a free-standing (101) film of 3 cation layers cut from tetragonal (P42/nmc) Hf0.5Zr0.5O2, indexed on a 3.6 × 3.6 × 5.2 Å cell, Hf and Zr in alternate planes, with 4 H2O taken up on each face per 45 Å² cell; one-shot HSE06 on r²SCAN+rVV10 orbitals and geometries (remark: not checked against measurements; it may have no barrier to the lower form; sensitive to the arrangement of H; only metastable; the k-mesh can miss a band edge); bulk-referenced EA on the higher-vacuum-level side of the slab 0.53 eV; electron affinity χ of the lower-E_vac face, referenced to the bulk conduction band minimum 0.50 eV
a free-standing (001) film of 6 cation layers cut from tetragonal (P42/nmc) ZrO2, indexed on a 3.6 × 3.6 × 5.2 Å cell, at +1.5% biaxial strain, bare; r²SCAN+rVV10 (remark: not checked against measurements; it may have no barrier to the lower form; only metastable; the k-mesh can miss a band edge); average bulk-based EA of the two surfaces 3.58 eV
slab model of the monoclinic HfO2 (010) surface (P21/c, free-standing, 6 cation layers), with 2 × (O added as a peroxide) on each face per 26 Å² cell; one-shot HSE06 on r²SCAN+rVV10 orbitals and geometries (remark: not checked against measurements; the k-mesh can miss a band edge); average bulk-based EA of the two surfaces 3.15 eV
a free-standing (100) film of 6 cation layers cut from θ (C2/m) Al2O3, indexed on a 11.8 × 2.9 × 5.6 Å cell, 2×1 cell, with 1 × (O added as a peroxide) on each face per 33 Å² cell; one-shot HSE06 on r²SCAN+rVV10 orbitals and geometries (remark: not checked against measurements; the k-mesh can miss a band edge); average bulk-based EA of the two surfaces 1.65 eV